LAK on r²SCAN geometries gives an O atom (bonded to 1 In and 2 Ga at 1.82 to 2.22 Å) in amorphous In-Ga-Zn oxide (In:Ga:Zn = 1:4:1) (defect-free, quenched sample 7) (remark: such values missed their lab check; a learned potential made the glass; the sign means little, as η is near 1) a quadrupole coupling C_Q of ¹⁷O of 4.16 MHz.
HSE06 on r²SCAN geometries predicts that an O atom (neighbours Ga at 1.85 Å (which has 3 O), Zn at 1.87 Å (4 O), In at 2.05 Å (5 O); 3.52 Å from the defect) at an O vacancy holding one H (charge -1; as H on metal; the missing O was bonded to 1 In, 2 Ga and 1 Zn; nearest metals Zn at 1.9 Å, Ga at 1.9 Å, In at 2.5 Å, Ga at 2.9 Å and Ga at 3.1 Å) in amorphous form of InGaZnO4 (remark: such values missed their lab check; a learned potential made the glass; it may ionize in a larger cell; metals trap two of the electrons, and in HSE06 such forms are almost never as stable as charge +1; includes a lasting rearrangement of the glass; the sign means little, as η is near 1) has a quadrupole coupling C_Q of ¹⁷O of 4.77 MHz and a field-gradient asymmetry η of 0.90.
LAK on r²SCAN geometries predicts that an O atom (bonded to 2 Ga and 1 Zn; to 1 Ga and 2 Zn without the defect; 1.83 Å from the defect) at an O vacancy holding one H (charge -1; as H on metal; the missing O was bonded to 2 Ga and 1 Zn; nearest metals Zn at 1.8 Å, Ga at 1.8 Å, Ga at 2.4 Å, Ga at 3.0 Å and Ga at 3.2 Å) in amorphous Ga-Zn oxide (Ga:Zn = 2:1) (remark: such values missed their lab check; a learned potential made the glass; it may ionize in a larger cell; metals trap two of the electrons) has a quadrupole coupling C_Q of ¹⁷O of 3.06 MHz.
LAK on r²SCAN geometries gives an O atom (bonded to 3 Ga; 2.92 Å from the defect) at an O vacancy with one H 2.1 Å away (charge -1; as H on metal; the missing O was bonded to 3 Ga; the metals nearest to the vacant site are Ga at 1.5 Å, Ga at 1.7 Å, Ga at 2.5 Å, Ga at 3.5 Å and Zn at 3.5 Å) in a-Ga-Zn-O (cation ratio Ga:Zn = 5:1) (remark: such values missed their lab check; a learned potential made the glass; metals trap two of the electrons) a quadrupole coupling C_Q of ¹⁷O of 5.81 MHz.
HSE06 on r²SCAN geometries gives an O atom (bonded to 1 In, 1 Ga and 1 Zn; 3.62 Å from the defect) at an O vacancy holding two H (charge +2; as one H on metal and a hydroxyl; the missing O was bonded to 2 In and 1 Ga; nearest metals Ga at 1.8 Å, In at 2.1 Å, In at 2.5 Å, Ga at 2.9 Å and Zn at 3.1 Å) in amorphous mixed oxide of indium, gallium and zinc in the atomic proportions 2:3:1 (remark: such values missed their lab check; a learned potential made the glass; the sign means little, as η is near 1) a quadrupole coupling C_Q of ¹⁷O of -5.70 MHz.
HSE06 on r²SCAN geometries predicts that an O atom (bonded to 3 In and 1 Zn; 3.96 Å from the defect) at interstitial H (charge +1; as a hydroxyl; nearest metals In at 2.5 Å, Zn at 2.5 Å, Zn at 2.8 Å, In at 2.9 Å and In at 3.0 Å) in amorphous In-Ga-Zn oxide (In:Ga:Zn = 3:2:1) (remark: such values missed their lab check; a learned potential made the glass) has a quadrupole coupling C_Q of ¹⁷O of -1.56 MHz.
LAK on r²SCAN geometries predicts that an O atom (of a hydroxyl; neighbours Zn at 2.00 Å (which has 4 O), Zn at 2.00 Å (4 O), Zn at 2.20 Å (3 O); H at 0.994 Å; 0.99 Å from the defect) at interstitial H (charge -1; as a hydroxyl; nearest metals Zn at 2.3 Å, Zn at 2.3 Å, Zn at 2.4 Å, Zn at 2.6 Å and Zn at 2.9 Å) in a-Ga-Zn-O (cation ratio Ga:Zn = 1:5) (remark: such values missed their lab check; a learned potential made the glass; it may ionize in a larger cell; metals trap two of the electrons, and in HSE06 such forms are almost never as stable as charge +1; includes a lasting rearrangement of the glass) has a quadrupole coupling C_Q of ¹⁷O of -5.10 MHz and a field-gradient asymmetry η of 0.12.
r²SCAN with semicore states predicts that an O atom (bonded to 1 In and 4 Zn at 2.01 to 2.29 Å) in a-In-Zn-O (cation ratio In:Zn = 1:2) (quenched structure 6, no defects) (remark: such values missed their lab check; a learned potential made the glass) has a quadrupole coupling C_Q of ¹⁷O of 1.43 MHz.
r²SCAN with semicore states gives an O atom (bonded to 3 In and 1 Zn at 2.04 to 2.17 Å) (the lower in coupling of 2 such) in amorphous In-Zn oxide (In:Zn = 2:1) (defect-free, quenched sample 5) (remark: such values missed their lab check; a learned potential made the glass; the sign means little, as η is near 1) a quadrupole coupling C_Q of ¹⁷O of 0.90 MHz.
DFT-r2SCAN predicts that an O atom (bonded to 2 In and 2 Ga; 2.71 Å from the defect) at interstitial H (charge -1; as H on metal; nearest metals Zn at 1.6 Å, Ga at 1.8 Å, Ga at 2.6 Å, Ga at 3.2 Å and In at 3.2 Å) in amorphous mixed oxide of indium, gallium and zinc in the atomic proportions 1:2:1 (remark: such values missed their lab check; a learned potential made the glass; usually not the lowest form at this charge; includes a lasting rearrangement of the glass; the sign means little, as η is near 1) has a quadrupole coupling C_Q of ¹⁷O of -3.79 MHz and a field-gradient asymmetry η of 0.99.
DFT-r2SCAN predicts that an O atom (bonded to 2 In and 2 Ga; 3.96 Å from the defect) at an O vacancy holding two H (charge 0; as two H on metals; the missing O was bonded to 3 In and 1 Ga; nearest metals Ga at 2.1 Å, In at 2.2 Å, In at 2.2 Å, In at 2.3 Å and In at 3.6 Å) in a-In-Ga-O (cation ratio In:Ga = 3:1) (remark: such values missed their lab check; a learned potential made the glass) has a quadrupole coupling C_Q of ¹⁷O of 0.91 MHz and a field-gradient asymmetry η of 0.05.
HSE06 on r²SCAN geometries gives an O atom (bonded to 3 Ga; 3.31 Å from the defect) at interstitial H (charge +1; as a hydroxyl; nearest metals Ga at 2.5 Å, Ga at 2.6 Å, In at 2.7 Å, Ga at 3.2 Å and Ga at 3.4 Å) in a-In-Ga-O (cation ratio In:Ga = 1:5) (remark: such values missed their lab check; a learned potential made the glass; includes a lasting rearrangement of the glass) a quadrupole coupling C_Q of ¹⁷O of 6.79 MHz.
HSE06 on r²SCAN geometries gives an O atom (neighbours Ga at 1.86 Å (which has 4 O), Ga at 1.88 Å (4 O), Ga at 1.96 Å (5 O); 2.95 Å from the defect) at an O vacancy holding one H (charge -1; as H on metal; the missing O was bonded to 3 Ga; nearest metals Ga at 1.9 Å, Ga at 2.1 Å, Ga at 2.4 Å, Ga at 2.7 Å and Ga at 3.4 Å) in amorphous In-Ga oxide (In:Ga = 1:2) (remark: such values missed their lab check; a learned potential made the glass; it may ionize in a larger cell; metals trap two of the electrons, and in HSE06 such forms are almost never as stable as charge +1) a quadrupole coupling C_Q of ¹⁷O of 6.45 MHz and a field-gradient asymmetry η of 0.63.
DFT-r2SCAN predicts that an O atom (bonded to 1 Ga and 2 Zn; 2.96 Å from the defect) at an O vacancy (charge +2; the missing O was bonded to 4 Zn; nearest metals Zn at 1.9 Å, Zn at 2.0 Å, Zn at 2.2 Å, Zn at 2.5 Å and Zn at 3.4 Å) in amorphous mixed oxide of indium, gallium and zinc in the atomic proportions 1:1:4 (remark: such values missed their lab check; a learned potential made the glass; includes a lasting rearrangement of the glass) has a quadrupole coupling C_Q of ¹⁷O of 4.75 MHz and a field-gradient asymmetry η of 0.47.
DFT-r2SCAN predicts that an O atom (bonded to 2 In and 2 Zn; 3.10 Å from the defect) at interstitial H (charge -1; as a hydroxyl; nearest metals Zn at 2.3 Å, Zn at 2.4 Å, Zn at 2.5 Å, Zn at 2.6 Å and In at 2.8 Å) in amorphous In-Ga-Zn oxide (In:Ga:Zn = 2:1:3) (remark: such values missed their lab check; a learned potential made the glass; metals trap two of the electrons, and in HSE06 such forms are almost never as stable as charge +1; includes a lasting rearrangement of the glass) has a quadrupole coupling C_Q of ¹⁷O of 1.53 MHz and a field-gradient asymmetry η of 0.77.
LAK on r²SCAN geometries predicts that an O atom (bonded to 1 In, 1 Ga and 2 Zn at 1.88 to 2.18 Å) in amorphous In-Ga-Zn oxide (In:Ga:Zn = 1:3:6) (defect-free, quenched sample 5) (remark: such values missed their lab check; a learned potential made the glass) has a quadrupole coupling C_Q of ¹⁷O of 2.27 MHz.
HSE06 on r²SCAN geometries predicts that an O atom (bonded to 1 Ga and 2 Zn; 3.41 Å from the defect) at interstitial H (charge -1; as a hydroxyl; nearest metals Ga at 2.5 Å, Zn at 2.6 Å, Ga at 2.7 Å, Zn at 2.7 Å and Zn at 2.7 Å) in a-Ga-Zn-O (cation ratio Ga:Zn = 1:2) (remark: such values missed their lab check; a learned potential made the glass; metals trap two of the electrons, and in HSE06 such forms are almost never as stable as charge +1) has a quadrupole coupling C_Q of ¹⁷O of 4.21 MHz.
r²SCAN with semicore states predicts that an O atom (bonded to 2 Ga and 2 Zn at 1.85 to 2.14 Å) in a-Ga-Zn-O (cation ratio Ga:Zn = 1:1) (quenched structure 4, no defects) (remark: such values missed their lab check; a learned potential made the glass) has a quadrupole coupling C_Q of ¹⁷O of 3.11 MHz.
LAK on r²SCAN geometries gives an O atom (bonded to 4 In at 2.14 to 2.27 Å) in amorphous form of In2O3 (quenched structure 6, no defects) (remark: such values missed their lab check; a learned potential made the glass) a quadrupole coupling C_Q of ¹⁷O of -1.35 MHz.
HSE06 on r²SCAN geometries gives an O atom (bonded to 3 In and 1 Ga; 3.67 Å from the defect) at an O vacancy (charge 0; the missing O was bonded to 1 In and 2 Ga; nearest metals In at 1.8 Å, Ga at 1.8 Å, Ga at 2.7 Å, Ga at 3.0 Å and In at 3.6 Å) in a-In-Ga-O (cation ratio In:Ga = 2:1) (remark: such values missed their lab check; a learned potential made the glass; the structure isn't a minimum in HSE06; it may ionize in a larger cell) a quadrupole coupling C_Q of ¹⁷O of -2.62 MHz.
LAK on r²SCAN geometries gives an O atom (bonded to 1 In and 2 Ga; 3.18 Å from the defect) at an O vacancy holding one H (charge +1; as H on metal; the missing O was bonded to 1 In and 2 Zn; nearest metals Zn at 1.9 Å, Zn at 2.0 Å, In at 2.1 Å, In at 3.3 Å and Ga at 3.4 Å) in amorphous In-Ga-Zn oxide (In:Ga:Zn = 3:1:2) (remark: such values missed their lab check; a learned potential made the glass) a quadrupole coupling C_Q of ¹⁷O of 4.79 MHz.
LAK on r²SCAN geometries predicts that an O atom (bonded to 1 In and 2 Ga; 3.29 Å from the defect) at an O vacancy (charge 0; the missing O was bonded to 1 In and 2 Ga; nearest metals In at 1.5 Å, Ga at 1.8 Å, Ga at 2.5 Å, Ga at 3.0 Å and Ga at 3.6 Å) in amorphous In-Ga oxide (In:Ga = 1:1) (remark: such values missed their lab check; a learned potential made the glass) has a quadrupole coupling C_Q of ¹⁷O of 5.69 MHz.
HSE06 on r²SCAN geometries gives an O atom (bonded to 3 In and 1 Zn; 2.02 Å from the defect) at an O vacancy holding two H (charge +2; as one H on metal and a hydroxyl; the missing O was bonded to 3 In; nearest metals In at 2.1 Å, In at 2.1 Å, In at 2.2 Å, In at 3.0 Å and In at 3.5 Å) in amorphous mixed oxide of indium, gallium and zinc in the atomic proportions 4:1:1 (remark: such values missed their lab check; a learned potential made the glass; the structure isn't a minimum in HSE06; the sign means little, as η is near 1) a quadrupole coupling C_Q of ¹⁷O of -2.08 MHz.
LAK on r²SCAN geometries predicts that an O atom (bonded to 3 Ga; 3.26 Å from the defect) at interstitial H (charge +1; as a hydroxyl; nearest metals Ga at 2.4 Å, Ga at 2.5 Å, Ga at 2.7 Å, Ga at 3.0 Å and Ga at 3.5 Å) in amorphous form of Ga2O3 (remark: such values missed their lab check; a learned potential made the glass; includes a lasting rearrangement of the glass) has a quadrupole coupling C_Q of ¹⁷O of 4.36 MHz.
DFT-r2SCAN gives an O atom (bonded to 2 In and 1 Ga; 3.63 Å from the defect) at interstitial H (charge -1; as a hydroxyl; nearest metals Ga at 2.3 Å, Zn at 2.5 Å, Ga at 2.5 Å, Ga at 2.8 Å and Zn at 3.0 Å) in amorphous mixed oxide of indium, gallium and zinc in the atomic proportions 1:1:2 (remark: such values missed their lab check; a learned potential made the glass; metals trap two of the electrons, and in HSE06 such forms are almost never as stable as charge +1; includes a lasting rearrangement of the glass) a quadrupole coupling C_Q of ¹⁷O of 5.61 MHz and a field-gradient asymmetry η of 0.58.
DFT-r2SCAN predicts that an O atom (bonded to 2 In, 1 Ga and 1 Zn; 2.67 Å from the defect) at an O vacancy holding one H (charge -1; as H on metal; the missing O was bonded to 2 In, 1 Ga and 1 Zn; nearest metals Ga at 2.1 Å, In at 2.2 Å, Zn at 2.2 Å, In at 2.4 Å and Zn at 3.2 Å) in amorphous mixed oxide of indium, gallium and zinc in the atomic proportions 1:3:2 (remark: such values missed their lab check; a learned potential made the glass; it may ionize in a larger cell; metals trap two of the electrons, and in HSE06 such forms are almost never as stable as charge +1) has a quadrupole coupling C_Q of ¹⁷O of 2.71 MHz and a field-gradient asymmetry η of 0.55.